Al_6 on a bare (110)-oriented rutile TiO<sub>2</sub> substrate, energetically preferred 3D or upright adsorption geometry; r2SCAN+rVV10 (remark: depends on the slab's thickness); minimum intra-cluster Al-Al bond length: 2.50 angstrom; nearest-neighbour distance to surface O: 1.83 angstrom; Σm_Hirshfeld over the cluster atoms (spin only): 0.6 μ_B; cluster adhesion energy referenced to the unrelaxed gas-phase cluster in its supported shape (positive means bound): 12.22 eV